## WGeSi in Cmmm
r²SCAN results
N(E) within ~0.4 eV of E_F: 0.159 states/eV per atom